Simulation summary

amorphous SiOCN with 11% H (modelled as Si40O40N18C10H14), reaction Si-N + CH3OH → Si-OCH3 + H-N of one molecule with one Si-N bond, at one 1.72 Å bond picked as typical, with the attacked Si bonded to 2 O and 2 N, and the leaving N to 3 Si at angles of 122° and 127° to the bond, at the transition state by r2SCAN+rVV10 (remark: the glass is a bond-switching model; other bonds change too; the attacked bond doesn't fully break) → magnitude of the imaginary frequency with all other glass atoms fixed 1161 cm-1, Si–N distance (attacked atom to leaving atom) 1.86 Å, Si···O separation of the attacked centre and the guest molecule's O 1.99 Å, interatomic distance between the reacting molecule's O and the migrating H 1.25 Å, distance d(N–H) between the leaving and transferred atoms 1.29 Å
Ta2O5 in the amorphous state, reaction Ta-O + HBr → Ta-Br + H-O of one molecule with one Ta-O bond, at the saddle point for one 2.01 Å bond chosen for a low-lying saddle, Ta under attack bound to 5 O, departing O bound to 3 Ta at 100° and 141° from the bond by r2SCAN+rVV10 (remark: a learned potential made the glass; the attacked bond doesn't fully break) → magnitude of the imaginary frequency with all other glass atoms fixed 120 cm-1, Ta–O distance (attacked atom to leaving atom) 2.11 Å, Ta···Br separation of the attacked centre and the guest molecule's Br 3.03 Å, interatomic distance between the reacting molecule's Br and the migrating H 1.52 Å, distance d(O–H) between the leaving and transferred atoms 1.38 Å
amorphous porous organosilicate (SiCOH) with a 2:3 molar ratio of methyl groups to silicon (Si27C18O45H54 structural model), reaction Si-CH3 + HBr → Si-Br + CH4 of one molecule with one Si-CH3 bond, in the TS for one 1.84 Å bond picked for low TS energy, with 3 O and 1 C on the attacked Si and 3 H and 1 Si on the leaving C, whose other bonds make 111°, 111° and 111° with the reacting bond by r2SCAN+rVV10 (remark: the glass is a bond-switching model) → magnitude of the imaginary frequency with all other glass atoms fixed 160 cm-1, Si–C distance (attacked atom to leaving atom) 2.34 Å, Si···Br separation of the attacked centre and the guest molecule's Br 3.00 Å, interatomic distance between the reacting molecule's Br and the migrating H 2.16 Å, distance d(C–H) between the leaving and transferred atoms 1.17 Å
hydrogen-free silicon oxycarbide glass with 9 atomic percent carbon (simulated as Si42C10O64), reaction Si-C + HBr → Si-Br + H-C of one molecule with one Si-C bond, at one 1.97 Å bond picked for a low transition state, with the attacked Si bonded to 2 O and 2 C, and the leaving C to 4 Si at angles of 84°, 104° and 129° to the bond, at the transition state by r2SCAN+rVV10 (remark: the glass is a bond-switching model) → magnitude of the imaginary frequency with all other glass atoms fixed 143 cm-1, Si–C distance (attacked atom to leaving atom) 2.34 Å, Si···Br separation of the attacked centre and the guest molecule's Br 2.95 Å, interatomic distance between the reacting molecule's Br and the migrating H 1.96 Å, distance d(C–H) between the leaving and transferred atoms 1.26 Å
GeSe in the amorphous state, reaction Ge-Ge + H2S → Ge-SH + H-Ge of one molecule with one Ge-Ge bond, at one 2.59 Å bond picked for a low transition state, with the attacked Ge bonded to 3 Se and 1 Ge, and the leaving Ge to 2 Se and 2 Ge at angles of 95°, 100° and 168° to the bond, at the transition state by r2SCAN+rVV10 (remark: a learned potential made the glass; other bonds change too; a higher saddle may lie on the way) → magnitude of the imaginary frequency with all other glass atoms fixed 138 cm-1, attacked germanium to leaving germanium distance 3.24 Å, Ge···S separation of the attacked centre and the guest molecule's S 3.21 Å, interatomic distance between the reacting molecule's S and the migrating H 1.74 Å, distance d(Ge–H) between the leaving and transferred atoms 1.65 Å
amorphous Si:H at 10 at.% H concentration (cell composition H12Si108), reaction Si-H + HBr → Si-Br + H2 of one molecule with one Si-H bond, at one 1.49 Å bond picked for a low transition state, with the attacked Si bonded to H at 1.49, Si at 2.32, Si at 2.32 and Si at 2.35 Å, and the leaving H to 1 Si, at the transition state by r2SCAN+rVV10 (remark: a learned potential made the glass; other bonds change too; the highest of 3 saddles; a higher saddle may lie on the way) → magnitude of the imaginary frequency with all other glass atoms fixed 65 cm-1, Si–H distance (attacked atom to leaving atom) 1.62 Å, Si···Br separation of the attacked centre and the guest molecule's Br 3.87 Å, interatomic distance between the reacting molecule's Br and the migrating H 1.75 Å, H(leaving)–H(transferred) distance 0.98 Å
amorphous MgSiO3, reaction Mg-O + H2 → Mg-H + H-O of one molecule with one Mg-O bond, at one 2.21 Å bond picked as typical, with the attacked Mg bonded to 5 O, and the leaving O to 2 Si and 1 Mg at angles of 90° and 120° to the bond, at the transition state by r2SCAN+rVV10 (remark: a learned potential made the glass; other bonds change too; the highest of 2 saddles) → magnitude of the imaginary frequency with all other glass atoms fixed 362 cm-1, Mg–O distance (attacked atom to leaving atom) 3.16 Å, distance of the molecule's attacking hydrogen atom from the attacked magnesium atom 1.69 Å, internuclear distance r between the attacking and transferred H atoms of the molecule 2.19 Å, distance d(O–H) between the leaving and transferred atoms 1.00 Å
HfO2 in the amorphous state, reaction Hf-O + H2S → Hf-SH + H-O of one molecule with one Hf-O bond, at the transition state for one representative 2.01 Å Hf–O bond, attacked Hf coordinated by 5 O, leaving O by 3 Hf at 104° and 137° to that bond by r2SCAN+rVV10 (remark: a learned potential made the glass; other bonds change too; the attacked bond doesn't fully break) → magnitude of the imaginary frequency with all other glass atoms fixed 638 cm-1, Hf–O distance (attacked atom to leaving atom) 2.10 Å, Hf···S separation of the attacked centre and the guest molecule's S 2.71 Å, interatomic distance between the reacting molecule's S and the migrating H 1.51 Å, distance d(O–H) between the leaving and transferred atoms 1.39 Å
amorphous GeSe2, reaction Ge-Se + HCl → Ge-Cl + H-Se of one molecule with one Ge-Se bond, at one 2.38 Å bond picked as typical, with the attacked Ge bonded to 4 Se, and the leaving Se to 2 Ge at an angle of 80° to the bond, at the transition state by r2SCAN+rVV10 (remark: a learned potential made the glass; the highest of 2 saddles) → magnitude of the imaginary frequency with all other glass atoms fixed 254 cm-1, Ge–Se distance (attacked atom to leaving atom) 2.50 Å, Ge···Cl separation of the attacked centre and the guest molecule's Cl 2.57 Å, interatomic distance between the reacting molecule's Cl and the migrating H 2.04 Å, distance d(Se–H) between the leaving and transferred atoms 1.54 Å
hydrogenated amorphous silicon carbonitride (SiCN:H) with 21% H (modelled as Si46N32C26H28), reaction Si-H + H2 → Si-H + H2 of one molecule with one Si-H bond, at one 1.46 Å bond picked for a low product, with the attacked Si bonded to 1 H, 2 N and 1 C, and the leaving H to 1 Si, at the transition state by r2SCAN+rVV10 (remark: the glass is a bond-switching model; other bonds change too) → magnitude of the imaginary frequency with all other glass atoms fixed 857 cm-1, Si–H distance (attacked atom to leaving atom) 1.93 Å, distance of the molecule's attacking hydrogen atom from the attacked silicon atom 1.66 Å, internuclear distance r between the attacking and transferred H atoms of the molecule 0.92 Å, H(leaving)–H(transferred) distance 1.20 Å
borophosphosilicate glass with three B and two P to 14 Si (modelled as Si28B6P4O75), reaction B-O + H2S → B-SH + H-O of one molecule with one B-O bond, at one 1.36 Å bond picked for a low product, with the attacked B bonded to 3 O, and the leaving O to 1 B and 1 Si at an angle of 149° to the bond, at the transition state by r2SCAN+rVV10 (remark: the glass is a bond-switching model) → magnitude of the imaginary frequency with all other glass atoms fixed 1080 cm-1, B–O distance (attacked atom to leaving atom) 1.57 Å, B···S separation of the attacked centre and the guest molecule's S 2.08 Å, interatomic distance between the reacting molecule's S and the migrating H 1.62 Å, distance d(O–H) between the leaving and transferred atoms 1.25 Å
CaMgSi2O6 in the amorphous state, reaction Ca-O + NH3 → Ca-NH2 + H-O of one molecule with one Ca-O bond, at one 2.38 Å bond picked for a low transition state, with the attacked Ca bonded to 5 O, and the leaving O to 1 Si and 3 Ca at angles of 112°, 118° and 136° to the bond, at the transition state by r2SCAN+rVV10 (remark: a learned potential made the glass; other bonds change too) → magnitude of the imaginary frequency with all other glass atoms fixed 393 cm-1, Ca–O distance (attacked atom to leaving atom) 3.54 Å, Ca···N separation of the attacked centre and the guest molecule's N 2.30 Å, interatomic distance between the reacting molecule's N and the migrating H 2.18 Å, distance d(O–H) between the leaving and transferred atoms 0.97 Å
Si52N56H16 model of Si-rich a-SiN:H with 13% hydrogen content, reaction Si-H + NH3 → Si-NH2 + H2 of one molecule with one Si-H bond, at one 1.49 Å bond picked for a low product, with the attacked Si bonded to 1 H, 2 N and 1 Si, and the leaving H to 1 Si, at the transition state by r2SCAN+rVV10 (remark: the glass is a bond-switching model) → magnitude of the imaginary frequency with all other glass atoms fixed 1261 cm-1, Si–H distance (attacked atom to leaving atom) 1.82 Å, Si···N separation of the attacked centre and the guest molecule's N 1.85 Å, interatomic distance between the reacting molecule's N and the migrating H 1.31 Å, H(leaving)–H(transferred) distance 1.02 Å